Calculated properties

As segregated at the Σ5 (310)[001] symmetric tilt grain boundary in fcc Cu, one solute atom per 0.81 nm²
functional: DFT-PBEsol
remark: the same calculation in r2SCAN missed its lab check
min E_seg vs. substitutional solute in bulk Cu (E_seg < 0: segregation favored): -0.60 eV